DFT results

* β-gallia (C2/m), N interstitial (N<sub>i</sub>), charge +1, spin 1, about Cs symmetry, nucleus: Ga with 4 O at 1.79 to 2.01 Å, 2.69 Å from the atom with the most spin: HSE (remark: the isotropic part lacks core polarization) Fermi contact term for ⁶⁹Ga 25.9 MHz, b(⁶⁹Ga) (axial hf term, A∥ = a + 2b) 5.30 MHz
* gallium(III) nitride, Ge replacing N (Ge<sub>N</sub>), charge +1, spin 1, about C3v symmetry, nucleus: Ga with 4 N at 1.96 Å, 3.31 Å from the atom with the most spin: DD-PBE0 on HSE06 geometries (remark: the isotropic part lacks core polarization) Fermi contact term for ⁶⁹Ga -10.9 MHz, b(⁶⁹Ga) (axial hf term, A∥ = a + 2b) -0.21 MHz
* monoclinic indium gallium zinc oxide (P2/m), Si-vacancy pair (Si<sub>Ga</sub>–Va<sub>In</sub>), Ga and Zn ordered in rows, charge -1, spin 1/2, on the In site with 6 O at a mean 2.19 Å, about C1 symmetry, nucleus: Ga with 5 O at 1.87 to 2.15 Å, 4.79 Å from the atom with the most spin: HSE (remark: the isotropic part lacks core polarization) Fermi contact term for ⁶⁹Ga -3.65 MHz, b(⁶⁹Ga) (axial hf term, A∥ = a + 2b) 0.23 MHz